Na on Hf's site in monoclinic HfO2 (P21/c) (net spin 3 μB at charge +2 and 2 μB at charge +1) was studied in HSE06 hybrid DFT (remark: the spin is unsure; the same atoms are lower as another defect; the host also self-traps holes; such barriers missed their lab check, and real ones can be far lower), where its classical thermal barrier for hole capture from the 1D configuration-coordinate model, starting charge state +1 equals 0.14 eV.